| Compound | Case | Method | Remark | Minimum Mo-Si distance from the solute [Å] | Minimum Mo-Ti distance from the solute [Å] | net atomic charge of the Mo solute (Bader) [e] | Atomic magnetic moment of the Mo solute, Hirshfeld partitioning [μB] | Voronoi volume V_V of solute Mo [Å^3] |
|---|---|---|---|---|---|---|---|---|
| molybdenum substituted on a Si site at the CSL interface between C54-type TiSi₂(001) and Si-terminated 3C-SiC(111) | most stable site, solute coverage 1 atom/0.59 nm², coincidence of 3:7 surface cells, twist angle 10.7°, in-plane strain in SiC of 1.6% and 1%, axes ordered a < b < c | r²SCAN | an idealized interface, with no sites tried inside the SiC | 2.41 | 2.64 | -0.03 | 0.00 | 14.1 |